Calculated properties

| Formula | Case | Method | Energy per atom referenced to form 1 in space group P63mc [meV/atom] |
|---|---|---|---|
| moissanite-6H (SiC) | started as P63mc (form 2) | Tersoff (force field) | 0.00 |